Computed values

Compound & Space group & Functional & Result \\
\hline
rhombohedral In$_{3}$GaAl$_{3}$P$_{7}$ & R3m & DFT (PBEsol) & C13 42.49 GPa; C33 150.1 GPa; C44 34.48 GPa; Poisson's ratio (Voigt–Reuss–Hill average) 0.281; Vickers hardness predicted by an empirical model 5.952 GPa; longitudinal sound speed in the polycrystalline material 5.862 km s⁻¹ \\
tetragonal CsNa$_{4}$CuO$_{2}$Se & P4/mmm & DFT (PBEsol) & C13 12.86 GPa; C33 88.97 GPa; C44 5.42 GPa; Poisson's ratio (Voigt–Reuss–Hill average) 0.323 \\
tetragonal Mg$_{2}$CdZnSe$_{4}$ & I$\bar{4}$2m & DFT (PBEsol) & C13 45.20 GPa; C33 64.86 GPa; C44 24.43 GPa; Poisson's ratio (Voigt–Reuss–Hill average) 0.350; longitudinal sound speed in the polycrystalline material 4.149 km s⁻¹; shear sound speed (polycrystalline) 1.995 km s⁻¹ \\
rhombohedral YAsO$_{3}$ & R3m & DFT (PBEsol) & C13 51.17 GPa; C33 62.93 GPa; C44 18.86 GPa; Poisson's ratio (Voigt–Reuss–Hill average) 0.366; longitudinal sound speed in the polycrystalline material 4.973 km s⁻¹; shear sound speed (polycrystalline) 2.283 km s⁻¹ \\
hexagonal CaAgSb & P6$_{3}$mc & r2SCAN meta-GGA & C13 29.54 GPa; C33 68.73 GPa; C44 34.93 GPa; Poisson's ratio (Voigt–Reuss–Hill average) 0.260; longitudinal sound speed in the polycrystalline material 4.020 km s⁻¹; shear sound speed (polycrystalline) 2.288 km s⁻¹ \\
tetragonal MnFe$_{2}$Ru & I4/mmm & DFT (PBEsol) & C13 250.6 GPa; C33 454.1 GPa; C44 234.1 GPa; Poisson's ratio (Voigt–Reuss–Hill average) 0.280; longitudinal sound speed in the polycrystalline material 7.284 km s⁻¹; shear sound speed (polycrystalline) 4.030 km s⁻¹ \\
rhombohedral CaAu$_{2}$Al & R$\bar{3}$m & DFT (PBEsol) & C13 39.91 GPa; C33 54.60 GPa; C44 23.30 GPa; direction-averaged Drude plasma frequency 6.767 eV; ω$_{p}$ (basal plane) 7.531 eV; Drude ħω_p (c-axis component) 4.894 eV \\
tetragonal TiPtAl$_{2}$ & P4/mmm & DFT (PBEsol) & C13 123.6 GPa; C33 214.6 GPa; C44 104.5 GPa; Poisson's ratio (Voigt–Reuss–Hill average) 0.293; longitudinal sound speed in the polycrystalline material 5.630 km s⁻¹; shear sound speed (polycrystalline) 3.048 km s⁻¹ \\